GGA-PBEsol run on Ga2Al2AsSb3 (space group R3m) finished: Voigt–Reuss–Hill shear modulus = 30.62 GPa, Hill Young's modulus E_H = 77.50 GPa, C11 = 99.37 GPa, C12 = 34.61 GPa, C13 = 29.54 GPa, C33 = 110.3 GPa